First-principles data

| formula | system | functional | remark | charge-state transition level (0/-) under the CBM [eV] | charge-state transition level (-/2-) under the CBM [eV] | charge-state transition level (0/-) referenced to the VBM [eV] | charge-state transition level (-/2-) referenced to the VBM [eV] |
|---|---|---|---|---|---|---|---|
| interstitial O in a-InGaZnO4 at a reduced density of 4.75 g/cm³ | at a site where it rests at charge 0 as a peroxide ion, with O bonded to Ga at 1.94 Å, Zn at 2.21 Å, and O bonded to Ga at 2.05 Å, In at 2.21 Å | HISS | a learned potential made the glass; not checked against measurements, and a related check on crystals missed; a single hole may be bound too weakly; one site in one model; includes a lasting rearrangement of the glass | 1.68 | 1.66 | 1.91 | 1.93 |